tetragonal In₅N₂P₂Sb (I-4m2, no. 119), neutral indium-site vacancy (next to 4 P), 30-atom cell | DFT-PBEsol | electronic density of states near the Fermi level (within about 0.4 eV) 0.287 states/eV per atom
SrFe2OS2 (Pmmn), Ga substituting for Fe, 25% Ga | rev-vdW-DF2 (remark: not the ground state) | electronic density of states near the Fermi level (within about 0.4 eV) 0.500 states/eV per atom | spin polarization near the Fermi level -62.63 % | total spin magnetic moment of the cell 10.95 μ_B | highest spin moment of any atom 3.275 μ_B
hexagonal Pd₆SnSb₂ (P-62m, no. 189) | DFT-HSE06 (remark: doubtful) | electronic density of states near the Fermi level (within about 0.4 eV) 0.324 states/eV per atom
orthorhombic AuSnSb (Pbca, no. 61) | OFR2 | electronic density of states near the Fermi level (within about 0.4 eV) 0.313 states/eV per atom
Ta2Rh3Ni3 (Pmmm), neutral Ta vacancy, 32-atom cell | DFT-r2SCAN | electronic density of states near the Fermi level (within about 0.4 eV) 0.597 states/eV per atom | spin polarization near the Fermi level -32.99 % | total spin magnetic moment of the cell 5.613 μ_B | highest spin moment of any atom 0.448 μ_B
hcp Ru (P63/mmc), V substituting for Ru, 4.17% V | DFT-PBEsol | electronic density of states near the Fermi level (within about 0.4 eV) 0.818 states/eV per atom
AlB2-type ScB₂ (P6/mmm, no. 191), lutetium incorporated on the scandium sublattice, 1 in 18 | MS1 | electronic density of states near the Fermi level (within about 0.4 eV) 0.275 states/eV per atom
tetragonal TiTaMoAl (P4mm, no. 99), niobium incorporated on the tantalum sublattice, 1 in 8 | DFT-HSE06 | electronic density of states near the Fermi level (within about 0.4 eV) 0.381 states/eV per atom
YIn7 (Fm-3m) | HSE12s | electronic density of states near the Fermi level (within about 0.4 eV) 0.433 states/eV per atom
PbSn2HgTe4 (Pmmm) | DFT-r2SCAN | electronic density of states near the Fermi level (within about 0.4 eV) 0.260 states/eV per atom
In3Sn (P4/mmm), neutral In vacancy (site 1 of 2), 32-atom cell | DFT-r2SCAN (remark: doubtful) | electronic density of states near the Fermi level (within about 0.4 eV) 0.472 states/eV per atom
cubic perovskite BaMoO₃ (Pm-3m, no. 221) | HSE12 | electronic density of states near the Fermi level (within about 0.4 eV) 0.265 states/eV per atom
trigonal Hf₃Zr₂TaN₆ (P3m1, no. 156), carbon incorporated on the nitrogen sublattice (site 5 of 6), 1 in 24 | DFT-PBEsol | electronic density of states near the Fermi level (within about 0.4 eV) 0.270 states/eV per atom
A15 V3Ge (Pm-3n) | r2SCAN-L | electronic density of states near the Fermi level (within about 0.4 eV) 1.262 states/eV per atom
cubic Cu₆ZnO₈ (Fm-3m, no. 225), magnesium incorporated on the zinc sublattice, 1 in 4 | DFT-r2SCAN | electronic density of states near the Fermi level (within about 0.4 eV) 0.449 states/eV per atom
orthorhombic HfCoSi (Pnma, no. 62) | BEEF-vdW | electronic density of states near the Fermi level (within about 0.4 eV) 0.694 states/eV per atom
rhombohedral Hf₂AsP (R-3m, no. 166) | AM05 | electronic density of states near the Fermi level (within about 0.4 eV) 0.404 states/eV per atom
tetragonal TiCo (P4/mmm, no. 123) | DFT-PBEsol | electronic density of states near the Fermi level (within about 0.4 eV) 1.137 states/eV per atom | spin polarization near the Fermi level 12.22 % | highest spin moment of any atom 0.766 μ_B
hexagonal Zr₅In (P-62m, no. 189) | DFT-r2SCAN | electronic density of states near the Fermi level (within about 0.4 eV) 0.907 states/eV per atom
orthorhombic TaWSi (Pnma, no. 62), neutral tungsten-site vacancy, 24-atom cell | v2-sregTM | electronic density of states near the Fermi level (within about 0.4 eV) 0.487 states/eV per atom
HfW2C2 (R-3m), Si substituting for C, 1 in 14 | DFT-r2SCAN | electronic density of states near the Fermi level (within about 0.4 eV) 0.406 states/eV per atom
cubic K₂ZrTaO₆ (Fm-3m, no. 225), hafnium incorporated on the zirconium sublattice, 1 in 4 | DFT-PBEsol | electronic density of states near the Fermi level (within about 0.4 eV) 0.485 states/eV per atom
Cr3Si-type Mo₃Sn | DFT-PBEsol | electronic density of states near the Fermi level (within about 0.4 eV) 0.569 states/eV per atom
hexagonal BaIr₂Ga₉ (P6/mmm, no. 191), platinum incorporated on the iridium sublattice, 1 in 4 | DFT-HSE06 | electronic density of states near the Fermi level (within about 0.4 eV) 0.123 states/eV per atom
triclinic Fe₄Rh₄Ni₅ (P-1, no. 2), neutral nickel-on-iron antisite defect, 26-atom cell | DFT-r2SCAN | electronic density of states near the Fermi level (within about 0.4 eV) 0.763 states/eV per atom | spin polarization near the Fermi level -37.63 % | total spin magnetic moment of the cell 36.55 μ_B | highest spin moment of any atom 3.260 μ_B
orthorhombic Mg₂Co₄As₃P (Amm2, no. 38) | DFT-PBEsol | electronic density of states near the Fermi level (within about 0.4 eV) 0.578 states/eV per atom | spin polarization near the Fermi level -0.10 % | shear modulus (VRH average) 37.60 GPa | E_Hill 102.7 GPa | Γ-point frequency of the computational cell's topmost phonon branch 407.1 cm^-1 | highest spin moment of any atom 0.470 μ_B
tetragonal ZrRh₆Ga (P4/mmm, no. 123) | OFR2 | electronic density of states near the Fermi level (within about 0.4 eV) 0.888 states/eV per atom
tetragonal Nb₃S₂ (I4/mmm, no. 139) | MS-B86bl | electronic density of states near the Fermi level (within about 0.4 eV) 0.527 states/eV per atom
LaPdGa5 (P4/mmm), Sr substituting for La, 1 in 4 | DFT-r2SCAN | electronic density of states near the Fermi level (within about 0.4 eV) 0.380 states/eV per atom
monoclinic YPd₈Ga₄ (C2/m, no. 12), mercury incorporated on the gallium sublattice, 1 in 8 | r2SCAN+rVV10 | electronic density of states near the Fermi level (within about 0.4 eV) 0.383 states/eV per atom
tetragonal Pd₅Ag (P4/mmm, no. 123), neutral palladium-site vacancy (site 3 of 3), 54-atom cell | DFT-r2SCAN | electronic density of states near the Fermi level (within about 0.4 eV) 1.345 states/eV per atom
AlB2-type TiB2 (P6/mmm), Nb substituting for Ti, 12.5% Nb | LDA (VWN) | electronic density of states near the Fermi level (within about 0.4 eV) 0.178 states/eV per atom